First-principles data

Calculations on a freestanding sheet of SiSbSe3 [R-3] (layer number N = 1) with rVV10 yield a mean electron effective mass of 0.15 m_e. Calculations on Ge2Sn2Se3Te [Amm2] with r2SCAN+rVV10 yield a mean electron effective mass of 0.23 m_e. Calculations on ordered KAuSe0.25S1.75 [Imm2] with v2-sregTM yield a mean electron effective mass of 0.68 m_e. Calculations on BiSrBaCl [Cm] with DFT (r2SCAN) (remark: doubtful) yield a mean electron effective mass of 0.44 m_e.